Compound & Method & Remark & SD over samples of the activation energy for defect diffusion (charge +2, 100–400 °C) [eV] \\
\hline
O vacancy in amorphous In–Ga–Zn–O with a cation ratio In:Ga:Zn of 5:1:3 & DD-PBE0 + transition-state theory with r2SCAN prefactors & a learned potential made the glass; not checked against measurements & 0.19 \\